At the HSE06 hybrid DFT level, Os on Si's site in 4H-SiC (P63mc) (4H polytype, charge -1, spin 1/2, on the hexagonal site of Si, about Cs symmetry, nucleus: C with 4 Si at 1.88 to 1.90 Å, 4.77 Å from the atom with the most spin, mean of 2 alike) shows a smallest-magnitude principal value of the ¹³C hyperfine tensor of 24.7 MHz, an intermediate-magnitude principal value of the ¹³C hyperfine tensor of 24.7 MHz, a principal ¹³C hyperfine coupling constant of largest magnitude of 28.6 MHz and a core spin-polarisation contribution to the ¹³C Fermi contact term of -0.80 MHz. At the HSE06 hybrid DFT level, Ge on C's site next to O on C's site in C (Fd-3m) (charge -1, spin 1/2, about C1 symmetry, nucleus: C with 4 C at 1.52 to 1.55 Å, 2.29 Å from the atom with the most spin) shows a smallest-magnitude principal value of the ¹³C hyperfine tensor of 52.4 MHz, an intermediate-magnitude principal value of the ¹³C hyperfine tensor of 52.5 MHz, a principal ¹³C hyperfine coupling constant of largest magnitude of 67.4 MHz and a core spin-polarisation contribution to the ¹³C Fermi contact term of -3.85 MHz.